Computed values

We ran HSE06 with r2SCAN's spin-orbit shift on the 2D heterostructure MgAl2S4/In2Se3-tet and found that its calculated band gap of In2Se3-tet is 1.50 eV and its calculated band gap of MgAl2S4 is 3.02 eV.
We ran r2SCAN+rVV10 on the hexagonal Hf5Al3N(0001)/tetragonal MnPt(110) interface and found that its work of separation is 4.21 J m-2, its minimum atom–atom distance between film and substrate is 2.46 angstrom and its contact potential difference Φ(Hf5Al3N) − Φ(MnPt) is -0.0281 eV.
We ran r2SCAN+rVV10 with HSE06 band edges on TeO2 on In2Se3-oct (remark: this method failed a lab check: barrier for holes) and found that its valence-band offset (In2Se3-oct minus TeO2) is -0.287 eV.
We ran HSE06 + SOC on an Al0.4375Ga0.5625As/Hg0.4375Zn0.5625S0.5625Se0.4375 heterostructure (substrate: In0.6875Al0.3125P(110)) and found that its valence-band offset (Al0.4375Ga0.5625As minus Hg0.4375Zn0.5625S0.5625Se0.4375) is 0.663 eV, its calculated band gap of Al0.4375Ga0.5625As is 1.59 eV and its calculated band gap of Hg0.4375Zn0.5625S0.5625Se0.4375 is 1.34 eV.
When a cubic TmNiSb(110)/cubic FeSi(110) heterostructure is calculated with r2SCAN+rVV10 with HSE06 band edges (remark: 4f levels left out), the valence-band offset (TmNiSb minus FeSi) is 0.255 eV and the conduction-band offset (TmNiSb minus FeSi) is -0.817 eV.
When the monoclinic CuAl(11-2)/cubic ZnSe2(110) interface is calculated with r2SCAN+rVV10, the minimum atom–atom distance between film and substrate is 2.34 angstrom and the interface dipole is -0.236 eV.
When an orthorhombic LiC(101)/cubic Ge(110) heterostructure is calculated with r2SCAN+rVV10 with HSE06 band edges, the valence-band offset (LiC minus Ge) is -2.93 eV and the conduction-band offset (LiC minus Ge) is 1.04 eV.
We ran r2SCAN+rVV10 on the As2Te3 bilayer (remark: this method failed a lab check: work of separation) and found that its work of separation is 0.342 J m-2.
When a Ge/Si0.78125Ge0.21875 heterostructure (substrate: Ge(110)) is calculated with HSE06 + SOC, the conduction-band offset (Si0.78125Ge0.21875 minus Ge) is -0.327 eV, the valence-band offset (Ge minus Si0.78125Ge0.21875) is 0.448 eV, the calculated band gap of Ge is 0.716 eV and the calculated band gap of Si0.78125Ge0.21875 is 0.837 eV.
When the rhombohedral Bi2GeTe4(0001)/cubic ZnS(110) interface is calculated with r2SCAN+rVV10, the work of separation is 0.265 J m-2, the minimum atom–atom distance between film and substrate is 3.28 angstrom and the interface dipole is -0.327 eV.
We ran r2SCAN+rVV10 with HSE06 band edges on cubic Nb(110) on a tetragonal CuBSe2(110) substrate (remark: this method failed a lab check: a barrier's change between two metals on one substrate) and found that its n-type Schottky barrier is 1.25 eV and its p-type Schottky barrier is 1.10 eV.
When the hexagonal MoP(10-10)/orthorhombic Ag3PS4(010) interface is calculated with r2SCAN+rVV10, the minimum atom–atom distance between film and substrate is 2.28 angstrom and the interface dipole is 0.499 eV.